First-principles data

When a Mn_Ir center (10-fold site) in SnIrZr (P-62c, #190) (sublattice concentration 1/12) is calculated with DFT-PBEsol, the density of electronic states g(E) within roughly 0.4 eV on either side of the Fermi level is 0.435 states/eV per atom.
We ran BLYP on IrTaGe (Pnma, #62) and found that its density of electronic states g(E) within roughly 0.4 eV on either side of the Fermi level is 0.380 states/eV per atom.
When ZnMgFe4Mn2N2 (I4/mmm, #139) is calculated with OFR2, the density of electronic states g(E) within roughly 0.4 eV on either side of the Fermi level is 0.725 states/eV per atom, the degree of spin polarisation around E_F is -43.01 % and the max. atomic spin moment m_s is 3.224 μB.
When a F_O center in Sn3La5O (Fmmm, #69) (sublattice concentration 1/4) is calculated with SOGGA, the density of electronic states g(E) within roughly 0.4 eV on either side of the Fermi level is 0.858 states/eV per atom.
When In substituting for Ge in V7Ge (Pm-3) (1 in 4) is calculated with DFT-PBEsol, the density of electronic states g(E) within roughly 0.4 eV on either side of the Fermi level is 1.068 states/eV per atom.
When a Cu_Ag⁰ center in Al3CuAg (I4mm, #107) (45-atom simulation cell) is calculated with SG4 (remark: doubtful), the density of electronic states g(E) within roughly 0.4 eV on either side of the Fermi level is 0.330 states/eV per atom.
We ran r2SCAN+D3(BJ) on a Br_N center (3-fold site) in hexagonal W2N3 (sublattice concentration 1/24) and found that its density of electronic states g(E) within roughly 0.4 eV on either side of the Fermi level is 0.305 states/eV per atom.
When Sn substituting for Pt in Pt3Bi2Se2 (I213) (1 in 12) is calculated with TM, the density of electronic states g(E) within roughly 0.4 eV on either side of the Fermi level is 0.316 states/eV per atom.
We ran DFT-PBEsol on a W_Ti⁰ center in Ti2WTa3C6 (P-1, #2) (24-atom simulation cell) and found that its density of electronic states g(E) within roughly 0.4 eV on either side of the Fermi level is 0.313 states/eV per atom.
When Ta5Sb4 (I4/m, #87) is calculated with HSEsol, the density of electronic states g(E) within roughly 0.4 eV on either side of the Fermi level is 0.315 states/eV per atom.
When cubic perovskite NbBaO3 is calculated with TM, the density of electronic states g(E) within roughly 0.4 eV on either side of the Fermi level is 0.257 states/eV per atom.
When a V_Ta⁰ center in TaTiGe (P31m, #157) (27-atom simulation cell) is calculated with DFT-PBEsol, the density of electronic states g(E) within roughly 0.4 eV on either side of the Fermi level is 0.608 states/eV per atom.